Computed values

formula; case; method; remark; result
Al(C2H5)F* → AlF* + C2H5* on the Al-terminated γ-TiAl (110) surface; -; rev-vdW-DF2; this method puts whole depositions too far uphill; reaction energy for separately adsorbed reactants and products 0.55 eV
H-covered Cu(100) at a coverage of 23.7 H atoms/nm², starting from the clean surface; 1.01 nm² cell; r2SCAN+rVV10; "a rebuilt layer, which a real surface needn't reach; this method missed its lab check on level shifts"; "surface work function 5.02 eV; ΔΦ relative to the unmodified surface 0.42 eV"